[HSE06 (partly with r²SCAN force constants) + T-matrix and Boltzmann transport] ZnInGaO4 [R3m], point defect Sn_In, ordered structure, charge state +1, phonon-carrier scattering neglected, defect concentration 1×10²⁰ cm⁻³, directionally averaged (remark: the same calculation in r2SCAN missed its lab check on dopants that give free carriers; the defect's scattering is probably a little low; the real, disordered material conducts heat much less well; probably a little high, from the phonon mesh): relative lowering of the 300 K lattice thermal conductivity = 2.7 %, defect contribution to the thermal resistivity at 300 K = 1.1 m K/kW
[PBEsol (partly with r²SCAN force constants) + T-matrix and Boltzmann transport] cubic BAs [F-43m], point defect Si_B, q = +1, n_def = 1 × 10²⁰ cm⁻³, no scattering by free carriers (remark: the same calculation in r2SCAN missed its lab check on dopants that give free carriers): relative lowering of the 300 K lattice thermal conductivity = 78 %, defect contribution to the thermal resistivity at 300 K = 2.8 m K/kW
[r²SCAN + T-matrix and Boltzmann transport] GaAs, point defect Mg_Ga, q = -1, n_def = 1 × 10²⁰ cm⁻³, no scattering by free carriers (remark: this method missed its lab check on dopants that give free carriers; the defect's scattering is probably a little low): relative lowering of the 300 K lattice thermal conductivity = 26 %, defect contribution to the thermal resistivity at 300 K = 8.2 m K/kW
[r²SCAN + T-matrix and Boltzmann transport] diamond (C), point defect Cl_C, 1 × 10^20 defects per cm^3, each with charge -1 and 2 unpaired electrons, no phonon scattering by free carriers (remark: this method missed its lab check on dopants that give free carriers; leaves out scattering by the defect's spin or reorientation): relative lowering of the 300 K lattice thermal conductivity = 75 %, defect contribution to the thermal resistivity at 300 K = 1.3 m K/kW
[PBEsol (partly with r²SCAN force constants) + T-matrix and Boltzmann transport] bixbyite In2O3, point defect Mg_In, indium site of C2 point symmetry, charge q = -1, scattering from mobile carriers omitted, [defect] = 1 × 10²⁶ m⁻³ (remark: the same calculation in r2SCAN missed its lab check on dopants that give free carriers; the defect's scattering is probably a little low): relative lowering of the 300 K lattice thermal conductivity = 5.1 %, defect contribution to the thermal resistivity at 300 K = 4.2 m K/kW
[HSE06 (partly with r²SCAN force constants) + T-matrix and Boltzmann transport] α-Al2O3, point defect As_O, 1E20 defects/cm3 of charge +5, As shifted off its lattice site (interstitial-like, adjacent vacancy), no phonon scattering by carriers, direction-averaged (remark: the same calculation in r2SCAN missed its lab check on dopants that give free carriers; the defect's scattering is probably a little low; rough, as an atom is too loosely held to be harmonic): relative lowering of the 300 K lattice thermal conductivity = 48 %, defect contribution to the thermal resistivity at 300 K = 25 m K/kW
[r²SCAN + T-matrix and Boltzmann transport] diamond cubic Si [Fd-3m], Cr on Si's site, neutral, 2 unpaired electrons, 1e20 defects/cm³ (remark: this method missed its lab check; leaves out scattering by the defect's spin or reorientation): relative lowering of the 300 K lattice thermal conductivity = 49 %, defect contribution to the thermal resistivity at 300 K = 5.7 m K/kW
[r²SCAN + T-matrix and Boltzmann transport] beta-Ga2O3, point defect Er_Ga, neutral defects on octahedrally coordinated Ga sites at 1×10²⁰ cm⁻³, orientation-averaged (remark: this method missed its lab check; probably a little high, from the phonon mesh): relative lowering of the 300 K lattice thermal conductivity = 25 %, defect contribution to the thermal resistivity at 300 K = 18 m K/kW